Simulation summary

Compound	Space group	System	observed	Method	Remark	Result
GaAl6N7	R3m	-1.5% biaxial strain in the (0001) plane	-	r2SCAN+D3(BJ)	-	hole mass (harmonic mean over directions) 0.716 m_e
rhombohedral Bi2Te3 (dibismuth tritelluride)	#166	-1.5% biaxial strain in the (0001) plane	unstrained Bi2Te3 (R-3m): hole mass 0.2 m_e (300 K)	WC	doubtful: the gap is so narrow that the bands may be inverted	hole mass (harmonic mean over directions) 0.058 m_e
SnSSe	-	sheet, +1.2% uniaxial strain along a shortest lattice vector	-	optB88-vdW	-	hole mass (harmonic mean over directions) 0.399 m_e; energy relative to the unstrained cell 1.088 meV/atom; uniaxial stress, positive in tension 0.678 N/m
cubic Ba2ZrSnO6	#225	-	-	mBJ	doubtful	hole mass (harmonic mean over directions) 1.415 m_e
orthorhombic IrHf2TaO8	#35	-	-	LDA	-	hole mass (harmonic mean over directions) 1.520 m_e
wurtzite CuCl	P63mc	+1.6% uniaxial strain along [1-100], other dimensions held	unstrained CuCl (F-43m): hole mass 2 m_e (from emission band temperature shift, exciton-electron collision emission)	PBE	-	hole mass (harmonic mean over directions) 0.893 m_e; energy relative to the unstrained cell 0.962 meV/atom; uniaxial stress, positive in tension 0.966 GPa
tetragonal LaScAl2O6	#125	-	-	r²SCAN	-	hole mass (harmonic mean over directions) 2.020 m_e
Si5GeN8	Pm	+1.5% biaxial strain in the (001) plane	-	PBE	-	hole mass (harmonic mean over directions) 1.075 m_e; energy relative to the unstrained cell 6.431 meV/atom; mean in-plane stress, positive in tension 6.236 GPa